DFT results

| Crystal | Space group | System | Theory | Remark | Result |
|---|---|---|---|---|---|
| monoclinic ZrO2 | P21/c | Rh on Zr's site, charge -2, spin 1/2, about C1 symmetry, nucleus: O with 3 Zr at 2.04 to 2.20 Å, 4.63 Å from the atom with the most spin | r2SCAN on HSE06 geometries | this charge is never the stable one | atomic spin population (Voronoi partitioning) 0.005 electrons |
| zinc-blende InP | F-43m | Si on In's site next to a vacancy of In, charge -1, spin 1/2, about C1 symmetry, nucleus: In with 4 P at 2.54 to 2.61 Å, 2.55 Å from the atom with the most spin | PBEsol on HSE06 geometries | - | atomic spin population (Voronoi partitioning) 0.008 electrons |
| 4H-SiC | - | substitutional vanadium impurity at the silicon site next to a substitutional boron impurity at the silicon site, 4H polytype, charge -1, spin 1/2, on the hexagonal site of Si and the quasi-cubic site of Si, about C1 symmetry, nucleus: Si with 4 C at 1.87 to 1.90 Å, 3.2 Å from the atom with the most spin | DD-PBE0 on HSE06 geometries | - | atomic spin population (Voronoi partitioning) 0.009 electrons |
| GaAs | - | substitutional manganese impurity at the gallium site, charge 0, spin 2, about C3v symmetry, nucleus: Mn with 4 As at 2.50 to 2.52 Å, part of the defect and with the most spin | HSE06 hybrid DFT | - | atomic spin population (Voronoi partitioning) 4.612 electrons; net s-electron spin within the atom's projector augmented-wave sphere 0.040 electrons; p-orbital spin population in the atom's PAW sphere 0.055 electrons; d-orbital spin population in the atom's PAW sphere 4.222 electrons |
| GaP | - | substitutional tungsten impurity at the gallium site, charge +1, spin 1, about Td symmetry, nucleus: P with 4 Ga at 2.35 to 2.37 Å, 4.54 Å from the atom with the most spin, mean of 12 alike | HSE06 hybrid DFT | - | atomic spin population (Voronoi partitioning) 0.004 electrons; p-orbital spin population in the atom's PAW sphere 0.002 electrons |
| ordered Hf₀.₅Zr₀.₅O₂ | Pc, No. 7 | substitutional nitrogen impurity at the oxygen site next to a substitutional fluorine impurity at the oxygen site, polar orthorhombic phase, Hf and Zr in alternate (001) planes, charge -1, spin 1/2, on the O site with 1 Hf and 2 Zr at a mean 2.11 Å and the O site with 2 Hf and 2 Zr at a mean 2.19 Å, about C1 symmetry, nucleus: Hf with 7 O at 2.05 to 2.26 Å, 3.24 Å from the atom with the most spin | r2SCAN on HSE06 geometries | - | atomic spin population (Voronoi partitioning) 0.079 electrons |
| sapphire (Al₂O₃) | - | substitutional gold impurity at the aluminum site, charge 0, spin 1, about C3 symmetry, nucleus: Au with 6 O at 2.06 to 2.16 Å, part of the defect and with the most spin | r2SCAN on HSE06 geometries | - | atomic spin population (Voronoi partitioning) 0.933 electrons |
| hafnon (HfSiO₄) | - | substitutional phosphorus impurity at the silicon site next to a substitutional nitrogen impurity at the oxygen site, charge -1, spin 1/2, about C1 symmetry, nucleus: Hf with 8 O at 2.17 to 2.30 Å, with the most spin | r2SCAN on HSE06 geometries | this charge is never the stable one | atomic spin population (Voronoi partitioning) 0.553 electrons |